Computed values

Task: estimate the DFT (LDA) result for (Ba, Ta) co-doped monoclinic ZrO2 (P21/c) with 6.25% Ba and 12.5% Ta on the cation sites (fully relaxed, single Zr26Ta4Ba2O64 SQS).
Answer: mean static permittivity (at fixed strain) 21.9, lowest principal static permittivity (at fixed strain) 17.4, middle principal static permittivity (at fixed strain) 23.3 and highest principal static permittivity (at fixed strain) 24.9